Calculations on the (010) face of In5N2P3 (Cm, monoclinic) (slab thickness = 3.9 Å) with r²SCAN yield a calculated band gap of 1.9 eV. With vdW-DF-C09, we obtain for Ni6TiGe4 (P-6m2, hexagonal) a calculated band gap of 0.0 eV. Calculations on Ta2Ru3IrAl2 (P4mm, tetragonal) with PBEsol yield a calculated band gap of 0.0 eV. With optB86b-vdW, we obtain for the (110) face of Co2ZnGe (P4/mmm, tetragonal) (slab thickness = 8.0 Å) a calculated band gap of 0.0 eV. Calculations on the (0001) face of Au3Ag (P63/mmc, hexagonal) (slab thickness = 9.6 Å) with HSE06 yield a calculated band gap of 0.0 eV. With GFN1-xTB (tight binding), we obtain for Zr8Se3S (Imm2, orthorhombic) a calculated band gap of 0.0 eV. With LDA, we obtain for a freestanding sheet of PoSbBr (P3m1, trigonal) (2-layer stack) (remark: doubtful) a calculated band gap of 0.3 eV. Calculations on the (010) surface of Hf2IrPd (Cmcm) (9.6 Å film) with r²SCAN yield a calculated band gap of 0.0 eV.